DFT results

## Ru (space group P63/mmc), solute In on the (0001) surface, unreconstructed, with the A step (close-packed, with a square microfacet), on the vicinal (01-19) surface with terraces 10.5 Å wide on average, between A and B steps in turn, one In per 8.1 Å of step, with In attached to the step as an adatom
PBEsol results
z − z(unrelaxed step edge): 0.12 angstrom
lateral position relative to the bulk-terminated step edge (lower-terrace side positive): 2.36 angstrom
shortest In-Ru interatomic distance: 2.76 angstrom

## cubic Cu (space group Fm3̄m, cubic), Sn solute atom at the (100) surface, unreconstructed vicinal (9 1̄ 1) surface, steps along [011], terrace width 11.4 Å, one Sn per 7.6 Å of step length, Sn substituting for a surface-layer Cu atom at the foot of the step
PBEsol results
z − z(unrelaxed step edge): -1.15 angstrom
lateral position relative to the bulk-terminated step edge (lower-terrace side positive): 1.65 angstrom
shortest Sn-Cu interatomic distance: 2.49 angstrom

## cubic Pt (space group Fm3̄m, cubic), atomic sulfur adsorbed on the (111) surface, S in an hcp site at the close-packed B-type step (triangular microfacet) of unreconstructed vicinal (332), coordinated to 1 step-edge Pt and 2 terrace Pt, terrace width 12.8 Å, one S per 8.3 Å of step
PBEsol results
z − z(unrelaxed step edge): 1.56 angstrom
lateral position relative to the bulk-terminated step edge (lower-terrace side positive): -1.64 angstrom
shortest S-Pt interatomic distance: 2.25 angstrom